{"compound": "HfC", "system": "(110) film, about 14 Å thick, with Ta for the outermost Hf", "method": "DFT-r2SCAN", "work function [eV]": 4.36}
{"compound": "ordered Sn0.5Si0.5O2", "space_group": "#20", "system": "(110)-oriented surface, 15.8 Å thick layer", "method": "DFT-PBE", "ionization energy [eV]": 8.25}
{"compound": "ordered MoS1.5Se0.5", "space_group": "#164", "system": "P_S defect (site 1 of 3), 1 of 18 replaced", "method": "PBE+D3(BJ)", "remark": "doubtful", "net spin moment of the cell [μB]": 0.196, "largest spin moment on one atom [μB]": 0.033}
{"compound": "NiIn2", "space_group": "#140", "method": "TPSS", "density of states within about 0.4 eV of the Fermi level [states/eV per atom]": 0.481}
{"compound": "Ti2HgSn", "space_group": "#47", "system": "(110)-oriented surface, 4.8 Å thick layer", "method": "DFT-PBEsol", "work function [eV]": 4.34}
{"compound": "ordered Mg0.25Zn0.75O", "space_group": "#38", "system": "V_Zn× defect (site 1 of 2), 32 atoms per supercell, pure elements as reference", "method": "SevenNet-l3i5 (machine-learned potential)", "formation energy [eV]": 5.37}
{"compound": "TiMoN2", "space_group": "#164", "system": "C_N defect, 1 of 18 replaced", "method": "vdW-DF-C09", "remark": "doubtful: it includes the strain energy of another functional's geometry", "substitution energy [eV]": 2.58}
{"compound": "Ta2NbMoC3", "space_group": "#6", "method": "DFT-PBE", "remark": "doubtful: it includes the strain energy of another functional's geometry", "formation energy [eV/atom]": -0.46}
{"compound": "delafossite copper indium oxide", "system": "(11-20)-oriented surface, 10.1 Å thick layer", "method": "PBE+D3", "electron affinity [eV]": 4.52}
{"compound": "AuBe", "space_group": "#198", "system": "(001)-oriented surface, 7.0 Å thick layer", "method": "DFT-PBEsol", "density of states within about 0.2 eV of the Fermi level [states/eV per atom]": 0.310}
{"compound": "ordered Mg0.5Zn0.5O", "system": "(11-20) slab, ~8 Å slab cut parallel to {110} of the cubic parent structure, with Hg occupying the outermost Zn sites", "method": "PBE+D3(BJ)", "electron affinity [eV]": 3.22}
{"compound": "ordered Al0.75Ga0.25N", "space_group": "#215", "method": "WC", "remark": "doubtful: it includes the strain energy of another functional's geometry", "energy of mixing from GaN and AlN in the F-43m structure [meV/atom]": 0.082}